According to a learned potential, quasi-harmonic to first order, on a structure that the potential relaxed and DFT didn't, LaSc3TiS8 (R-3m) has an orientationally averaged coefficient of linear thermal expansion α at room temperature from a machine-learned interatomic potential of 11.1 ×10⁻⁶ K⁻¹, an average coefficient of linear thermal expansion between 300 and 1000 K from a machine-learned interatomic potential of 11.8 ×10⁻⁶ K⁻¹, a Grüneisen parameter γ at room temperature (MLIP) of 1.115, a (∂P/∂T)_V at room temperature from a machine-learned interatomic potential of 1.81 MPa/K, a linear thermal expansion coefficient along the a axis at room temperature from a machine-learning potential of 11.4 ×10⁻⁶ K⁻¹ and a coefficient of thermal expansion in the b direction at room temperature calculated with a machine learning interatomic potential of 11.4 ×10⁻⁶ K⁻¹.

According to a learned potential, quasi-harmonic to first order, on a structure that the potential relaxed and DFT didn't, Y3AlO6 (Cmc2_1) has an orientationally averaged coefficient of linear thermal expansion α at room temperature from a machine-learned interatomic potential of 7.6 ×10⁻⁶ K⁻¹, an average coefficient of linear thermal expansion between 300 and 1000 K from a machine-learned interatomic potential of 8.8 ×10⁻⁶ K⁻¹, a Grüneisen parameter γ at room temperature (MLIP) of 1.42, a (∂P/∂T)_V at room temperature from a machine-learned interatomic potential of 3.43 MPa/K, a linear thermal expansion coefficient along the a axis at room temperature from a machine-learning potential of 7.9 ×10⁻⁶ K⁻¹ and a coefficient of thermal expansion in the b direction at room temperature calculated with a machine learning interatomic potential of 8.7 ×10⁻⁶ K⁻¹.

According to a learned potential, quasi-harmonic to first order, on a structure that the potential relaxed and DFT didn't, CaAl2Si6O16 (P1) has an orientationally averaged coefficient of linear thermal expansion α at room temperature from a machine-learned interatomic potential of 0.47 ×10⁻⁶ K⁻¹, an average coefficient of linear thermal expansion between 300 and 1000 K from a machine-learned interatomic potential of 1.8 ×10⁻⁶ K⁻¹, a Grüneisen parameter γ at room temperature (MLIP) of 0.050 and a (∂P/∂T)_V at room temperature from a machine-learned interatomic potential of 0.09 MPa/K.

At the a learned potential, quasi-harmonic to first order, on a structure that the potential relaxed and DFT didn't level, LaMg3Ga2 (C2/m) shows an orientationally averaged coefficient of linear thermal expansion α at room temperature from a machine-learned interatomic potential of 15.1 ×10⁻⁶ K⁻¹, an average coefficient of linear thermal expansion between 300 and 1000 K from a machine-learned interatomic potential of 15.7 ×10⁻⁶ K⁻¹, a Grüneisen parameter γ at room temperature (MLIP) of 1.41 and a (∂P/∂T)_V at room temperature from a machine-learned interatomic potential of 2.41 MPa/K.

According to a learned potential, quasi-harmonic to first order, on a structure that the potential relaxed and DFT didn't, InAl(BO3)2 (R-3) has an orientationally averaged coefficient of linear thermal expansion α at room temperature from a machine-learned interatomic potential of 4.7 ×10⁻⁶ K⁻¹, an average coefficient of linear thermal expansion between 300 and 1000 K from a machine-learned interatomic potential of 6.3 ×10⁻⁶ K⁻¹, a Grüneisen parameter γ at room temperature (MLIP) of 1.04, a (∂P/∂T)_V at room temperature from a machine-learned interatomic potential of 2.80 MPa/K, a linear thermal expansion coefficient along the a axis at room temperature from a machine-learning potential of 2.7 ×10⁻⁶ K⁻¹ and a coefficient of thermal expansion in the b direction at room temperature calculated with a machine learning interatomic potential of 2.7 ×10⁻⁶ K⁻¹.

At the a learned potential, quasi-harmonic to first order, on a structure that the potential relaxed and DFT didn't level, rock-salt YSe (Fm-3m) shows an orientationally averaged coefficient of linear thermal expansion α at room temperature from a machine-learned interatomic potential of 12.3 ×10⁻⁶ K⁻¹, an average coefficient of linear thermal expansion between 300 and 1000 K from a machine-learned interatomic potential of 12.7 ×10⁻⁶ K⁻¹, a Grüneisen parameter γ at room temperature (MLIP) of 1.93, a (∂P/∂T)_V at room temperature from a machine-learned interatomic potential of 3.29 MPa/K, a linear thermal expansion coefficient along the a axis at room temperature from a machine-learning potential of 12.3 ×10⁻⁶ K⁻¹ and a coefficient of thermal expansion in the b direction at room temperature calculated with a machine learning interatomic potential of 12.3 ×10⁻⁶ K⁻¹.

When Al2O3 (R-3c) is measured, the linear thermal expansion coefficient is 8.5 10⁻⁶/K (cutting-tool ceramic), the Grüneisen parameter is 1.32 (α) and the linear thermal expansion coefficient is 8.1 10⁻⁶/K (trigonal, single crystal, in the basal plane, 293 to 1073 K). According to a learned potential, quasi-harmonic to first order, on a structure that the potential relaxed and DFT didn't, Al2O3 (R-3c) has an orientationally averaged coefficient of linear thermal expansion α at room temperature from a machine-learned interatomic potential of 5.3 ×10⁻⁶ K⁻¹, an average coefficient of linear thermal expansion between 300 and 1000 K from a machine-learned interatomic potential of 7.3 ×10⁻⁶ K⁻¹, a Grüneisen parameter γ at room temperature (MLIP) of 1.32, a (∂P/∂T)_V at room temperature from a machine-learned interatomic potential of 4.04 MPa/K, a linear thermal expansion coefficient along the a axis at room temperature from a machine-learning potential of 5.0 ×10⁻⁶ K⁻¹ and a coefficient of thermal expansion in the b direction at room temperature calculated with a machine learning interatomic potential of 5.0 ×10⁻⁶ K⁻¹.

At the a learned potential, quasi-harmonic to first order, on a structure that the potential relaxed and DFT didn't level, Cu2AlS3 (Cc) shows an orientationally averaged coefficient of linear thermal expansion α at room temperature from a machine-learned interatomic potential of 6.6 ×10⁻⁶ K⁻¹, an average coefficient of linear thermal expansion between 300 and 1000 K from a machine-learned interatomic potential of 7.6 ×10⁻⁶ K⁻¹, a Grüneisen parameter γ at room temperature (MLIP) of 0.833 and a (∂P/∂T)_V at room temperature from a machine-learned interatomic potential of 1.67 MPa/K.